PET-OMat-S (machine-learned potential) run on trigonal Al3 Fe1 Si2 Ti3 (space group P31m), Ni_Si, 1 out of 6 finished: substitution energy E_sub = 0.25 eV
HSE06 run on La5CS4 (space group I4/m) finished: calculated band gap = 0.00 eV
r2SCAN run on CsVAsPS7 (space group P1) finished: volume per atom = 26.7 Å³/atom
HSE06 run on orthorhombic LaLuO3, Hf_La, 1 out of 8 finished: substitution energy E_sub = 3.23 eV
BLYP run on BaAgSi (space group Immm) finished: density of states N(E) averaged over approximately E_F ± 0.2 eV = 0.628 states/eV per atom
HISS run on (100)-oriented monoclinic Ni6 Pt1 Zn2 surface (space group C2/m), 15.1 Å thick film (remark: doubtful) finished: workfunction = 4.10 eV
rMS-RPBEl run on monoclinic Mo1 Ru2 Si3 Zr3 (space group Cm), Ta_Zr (site 1 of 2), 1 out of 9 (remark: doubtful: it includes the strain energy of another functional's geometry) finished: substitution energy E_sub = 0.75 eV
PBEsol run on (001)-oriented monoclinic Be1 Br3 Tl1 surface (space group C2/m), 21.7 Å thick film finished: electron affinity χ = 3.08 eV
HLE17 run on (010)-oriented monoclinic Br1 Cl1 H1 Tl1 surface (space group Cm), 15.0 Å thick film finished: calculated smallest direct gap = 4.636 eV
RPA@r2SCAN run on W2B2C (space group Imm2) finished: heat of formation = 0.31 eV atom⁻¹
r2SCAN run on Mg2GeO4 (space group I41/amd), Ni substituting for Mg, 1 in 8 finished: total spin magnetic moment of the cell = 1.999 μB, largest local magnetic moment (spin contribution) = 1.648 μB, median photon energy of the optical transitions = 11.55 eV
PBEsol run on Au2Cu3 (space group P4/m), Ni substituting for Au, 1 in 12 finished: density of states N(E) averaged over approximately E_F ± 0.4 eV = 0.294 states/eV per atom
r2SCAN run on (10-10)-oriented hexagonal Cl2 I1 Na1 surface (space group P6_3/mmc), 3.8 Å thick film finished: electron affinity χ = 3.98 eV
MVS run on monoclinic Nb2 Ni7 (space group C2/m) finished: density of states N(E) averaged over approximately E_F ± 0.4 eV = 0.872 states/eV per atom
HISS run on Pb3SnSe4, (110) film, about 12 Å thick ({100} on the underlying cubic axes), with Ge for the outermost Sn finished: electron affinity χ = 3.32 eV
PET-OMAD-S (machine-learned potential) run on (11-20)-oriented trigonal Mg6 Pd2 Zn1 surface (space group P-3m1), 9.2 Å thick film finished: surface energy σ = 0.85 J/m^2
optPBE-vdW run on (100)-oriented tetragonal In2 La1 Ni9 surface (space group P4/mbm), 12.3 Å thick film finished: net magnetic moment μ = 0.17 μB per atom
HSE06 run on cubic Fe1 Mn1 Sn1 Ta1 (space group F-43m) finished: calculated largest energy gap near the Fermi level = 1.350 eV, calculated E_LUMO − E_HOMO = 1.350 eV
r2SCAN run on (10-10)-oriented rhombohedral Ag3 Au1 Se2 surface (space group R32), 4.2 Å thick film (remark: doubtful: it includes the strain energy of another functional's geometry) finished: surface energy σ = 0.23 J/m^2
r2SCAN run on YTiPt (space group P-62m) finished: volume per atom = 20.6 Å³/atom
HSE03 run on (101)-oriented tetragonal Ca1 Ga5 Sc4 surface (space group P4/mmm), 9.9 Å thick film (remark: doubtful: it includes the strain energy of another functional's geometry) finished: surface energy σ = 1.29 J/m^2
rMS-RPBEl run on (100)-oriented tetragonal Ca1 Mn1 Ni1 P2 surface (space group I-4m2), 3.8 Å thick film finished: net magnetic moment μ = 0.65 μB per atom
PBEsol run on orthorhombic As2 In3 Sb1 (space group Cmc2_1) finished: Debye temperature (elastic) = 217.4 K
HSE06 run on Hf2CuGa (space group Fm-3m), (110) surface, 6.9 Å film finished: calculated band gap = 0.00 eV
r2SCAN run on orthorhombic Ga3 In1 Pd1 Sr1 (space group Cmcm) finished: heat of formation = -0.50 eV atom⁻¹
PBEsol run on Pt2NiZn (space group I4/mmm) finished: lowest optical phonon frequency at Γ (imaginary shown as negative) = 95.36 cm-1
r2SCAN+rVV10 run on cubic Co1 Ga1 Ni1 Sc1 (space group F-43m) finished: density of states N(E) averaged over approximately E_F ± 0.4 eV = 0.330 states/eV per atom, spin polarisation near the Fermi level = 51.50 %, largest local magnetic moment (spin contribution) = 1.200 μB
r2SCAN-L run on α-Ti finished: density of states N(E) averaged over approximately E_F ± 0.4 eV = 1.260 states/eV per atom
HSE06 run on orthorhombic Ac2 Fe1 N3 (space group Immm), P_N (next to 2 Fe), 1 out of 18 (remark: doubtful: the moment doesn't fit the electron count, so bands are partly filled on this k-mesh) finished: calculated largest energy gap near the Fermi level = 0.272 eV, calculated E_LUMO − E_HOMO = 0.000 eV, total spin magnetic moment of the cell = 1 μB, largest local magnetic moment (spin contribution) = 3.391 μB
PBEsol run on (100)-oriented orthorhombic Mg1 Ni1 Sn2 surface (space group Cmmm), 6.9 Å thick film (remark: doubtful) finished: density of states N(E) averaged over approximately E_F ± 0.2 eV = 0.614 states/eV per atom
rev-vdW-DF2 run on monoclinic Mo1 S3 Te1 W1 (space group Pm), Te_Mo[0] (next to 5 S and 1 Te), 24-atom cell, chemical potentials of the pure elements finished: E_form = 5.76 eV
PET-MAD-S 1.6+D3(BJ) (machine-learned potential) run on trigonal Al2 Ga1 P1 Sb2 (space group P3m1), Ga_i[0], 54-atom cell, chemical potentials of the pure elements finished: E_form = 1.33 eV